compound & space group & theory & remark & highest phonon wavenumber at q = 0 (without LO–TO splitting) [cm⁻¹] \\
\hline
1T-hafnium(IV) selenide & P-3m1, #164 & r2SCAN+rVV10 & without LO-TO splitting & 222 \\